First-principles data

CsInBiH in P3m1
functional: DFT-LDA
remark: without LO-TO splitting
highest-frequency Γ mode without LO–TO splitting: 1426 cm-1

L12 MnNi3, ε_[001] = -2%, uniaxial
functional: r2SCAN meta-GGA
lowest zone-center optical phonon frequency (negative if imaginary): 211.2 cm-1

Mg2CdZnTe4 in I-4
functional: DFT-LDA
remark: doubtful: it includes the strain energy of another functional's geometry
formation enthalpy: -0.6 eV atom⁻¹

NaK2F3 in I4/mmm
functional: HSE06 hybrid DFT
remark: doubtful: it includes the strain energy of another functional's geometry
formation enthalpy: -2.8 eV atom⁻¹